Calculated properties

In₈GaSn₆ (R-3), (0001) facet, 12.7 Å thick; r2SCAN; electron work function: 4.0 eV
LaYAgZn (P4mm), (1 1 0) facet, 7.7 Å thick; WC; electron work function: 2.6 eV
NbNi₂Sn (Fm-3m), (1 1 0) facet, 6.5 Å thick; HSE12s; computed band gap: 0.0 eV [experimental value: bulk NbNi2Sn (Heusler, Fm-3m): band gap = 0 eV (a metal, no gap)]
BaIn₃Bi₂ (C2/m), (1 1 0) facet, 10.6 Å thick; PET-OMat-S (machine-learned potential); specific surface energy: 0.3 J m⁻²
Nb₃WMo₂ (Cm), (0 1 0) facet, 4.8 Å thick; BEEF-vdW; electron work function: 3.9 eV
MnAu₄Al₂ (I4/mmm), neutral native Mn interstitial, 28-atom host supercell; r2SCAN; N(E) within ~0.4 eV of EF: 0.350 states/eV per atom; spin polarisation near the Fermi level: -5.46 %; cell spin magnetic moment: 4.306 Bohr magnetons; largest on-site spin moment: 4.170 Bohr magnetons
K2UF6 (P-62m); PBEsol; formation enthalpy: -3.3 eV atom⁻¹
ordered Ga₀.₅Al₀.₅As₀.₇₅Sb₀.₂₅ (Cmm2), Si replacing As (site 1 of 2), substituted fraction x = 1/12; PET-OMAD-S (machine-learned potential); substitutional energy: 1.3 eV
Ni₂ZrGe₂ (P4/nmm); TM; computed band gap: 0.0 eV
ordered Hf₀.₂Zr₀.₈Se₂ (C2/m), neutral Se vacancy (site 3 of 5), 30-atom host supercell; rVV10 (remark: doubtful); cell spin magnetic moment: 0.455 Bohr magnetons; largest on-site spin moment: 0.049 Bohr magnetons
thenardite-type cadmium orthosilicate, (0 0 1) facet, 14.8 Å thick; HSE06; computed band gap: 2.9 eV
Mn₂IrAl (F-43m), (1 1 0) facet, 6.2 Å thick; PBEsol+DMFT; highest long-lived on-site d-electron moment in the paramagnetic (PM) phase: 3.911 Bohr magnetons; maximum equal-time d-shell moment: 4.010 Bohr magnetons